At the DFT-PBE level, Hf3Zr3N4O6 (Cm) (+3% uniaxial strain along [010], other dimensions held) (remark: doubtful) shows a harmonic mean of the directional hole effective masses of 1.791 m_0.
According to DFT-PBEsol, rutile SnO2 (P42/mnm) (+3.38% shear strain between [100] and [001]) has a harmonic mean of the directional hole effective masses of 1.386 m_0, an elastic strain energy of 3.885 meV/atom and a shearing stress (τ) of 3.002 GPa.
At the GLLB-SC level, hexagonal In₂SeS (No. 187) (-1.5% uniaxial deformation along [112̄0]) shows a harmonic mean of the directional hole effective masses of 0.282 m_0.
According to DFT (r2SCAN), tetragonal V₂InLaO₈ (No. 119) (remark: doubtful) has a harmonic mean of the directional hole effective masses of 1.721 m_0.
According to PBE+D3, monoclinic Al₄P₂AsSb (No. 8) (-3% uniaxial deformation along [010]) has a harmonic mean of the directional hole effective masses of 0.251 m_0.
At the PBE+D3(BJ) level, triclinic ReMnS₄ (No. 2) (-0.75% uniaxial deformation along [001]) (remark: doubtful) shows a harmonic mean of the directional hole effective masses of 1.366 m_0.
According to DFT-PBEsol, tetragonal ScLiO₂ (No. 92) has a harmonic mean of the directional hole effective masses of 4.597 m_0, an isotropic shear modulus μ (Hill approximation) of 19.99 GPa, a modulus of elasticity (Hill average) of 54.71 GPa, an elastic constant C11 of 74.32 GPa and an elastic constant C12 of 66.81 GPa.
At the DFT (r2SCAN) level, tetragonal Cd₂BaPAs (No. 99) shows a harmonic mean of the directional hole effective masses of 0.385 m_0.
At the r²SCAN+D3(BJ) level, orthorhombic Bi₂Li₂SO₃ (No. 44) shows a harmonic mean of the directional hole effective masses of 1.001 m_0.
According to RPBE+D3, tetragonal AlBN₂ (No. 115) (remark: doubtful) has a harmonic mean of the directional hole effective masses of 0.727 m_0.
According to DFT-PBE, defect chalcopyrite HgGa2Se4 (I-4) has a harmonic mean of the directional hole effective masses of 0.235 m_0.
At the DFT (r2SCAN) level, monoclinic ZnSiO₃ (No. 8) (remark: doubtful) shows a harmonic mean of the directional hole effective masses of 1.478 m_0.
At the DFT-PBEsol level, trigonal ZnCaSSe (No. 156) shows a harmonic mean of the directional hole effective masses of 0.477 m_0.
At the DFT-PBEsol level, beta-Zn2V2O7 (C2/m) shows a harmonic mean of the directional hole effective masses of 1.819 m_0.
At the DFT-PBE level, monoclinic Sn₂Ge₂SeTe₃ (No. 8) (-0.8% uniaxial deformation along [001]) (remark: doubtful) shows a harmonic mean of the directional hole effective masses of 0.169 m_0.
At the DFT (r2SCAN) level, tetragonal Zr₃HfO₈ (No. 115) shows a harmonic mean of the directional hole effective masses of 1.179 m_0.